Simulation summary

r²SCAN run on hexagonal Rh2Sn3 (space group P6_3/mmc, No. 194) finished: states at Fermi level with spin-orbit coupling = 0.33 per eV per atom